cubic Be3HgS4 (P-43m, #215) by SCAN → mean atomic volume 16.9 Å^3/atom
trigonal InAl5As3P3 (P3m1, #156), at 1.5 gigapascals by HSE → relative change in volume ΔV/V0 -1.809 %